Calculated properties

m-ZrO₂, point defect Sc_Zr, charge +1, spin 1, about C1 symmetry, nucleus: Zr with 7 O at 2.06 to 2.25 Å, 2.19 Å from the atom with the most spin / r2SCAN on HSE06 geometries (remark: a lower, rearranged state exists) / quadrupole coupling eQVzz/h of ⁹¹Zr: -23.6 MHz / net spin on the atom (in its Voronoi cell): -0.014 electrons
HfZrO₄ in Pc, Sc_Hf–Si_Hf complex, polar orthorhombic phase, Hf and Zr in alternate (001) planes, charge 0, spin 1/2, about C1 symmetry, nucleus: Zr with 7 O at 2.01 to 2.50 Å, 2.5 Å from the atom with the most spin / HSE (remark: a lower, rearranged state exists) / quadrupole coupling eQVzz/h of ⁹¹Zr: -63.5 MHz / field-gradient asymmetry η: 0.34 / net spin on the atom (in its Voronoi cell): -0.004 electrons / net s spin on the atom (in its PAW sphere): -0.001 electrons / net d spin on the atom (in its PAW sphere): -0.002 electrons